With r2SCAN, we obtain for LaThN2 (R-3m) a volume per atom of 18 Å³/atom. With r2SCAN, we obtain for LaY2Ni2 (C2/c) a volume per atom of 24 Å³/atom. Calculations on Zr2NiZn3 (P63/mmc) with r2SCAN yield a volume per atom of 16 Å³/atom. Calculations on Bi3SbAs4 (Pm-3m) with r2SCAN+rVV10 yield a volume per atom of 26 Å³/atom. Calculations on ordered Ta5Se0.5S1.5 (P4mm) with r2SCAN+rVV10 yield a volume per atom of 17 Å³/atom. Calculations on Rb2RhSe2 (Immm) with r2SCAN+rVV10 yield a volume per atom of 29 Å³/atom. Calculations on La2Ni3AgSi4 (P-4m2) with r2SCAN yield a volume per atom of 17 Å³/atom. With r2SCAN, we obtain for PdInGe (F-43m) a volume per atom of 20 Å³/atom.